Computed values

- cubic LiMg2Ag [Fm-3m], under uniaxial strain of +0.75% in the [111] direction: DFT (PBE) calculated band-gap energy 0.00 eV
- HfZr6CN6 [Cm], +0.75% biaxial strain in the (100) plane: PET-MAD-S 1.6 (machine-learned potential) strain energy per atom 2.027 meV atom⁻¹, ⟨σ∥⟩ (tension positive) 3.505 GPa
- tetragonal SrCoAsO2 [P4/mmm]: DFT (PBEsol) ΔEf -0.72 eV/atom
- orthorhombic PtAuCuAl [Pmmm], at 9 GPa: DFT-LDA density of states within about 0.2 eV of the Fermi energy 0.371 states/eV per atom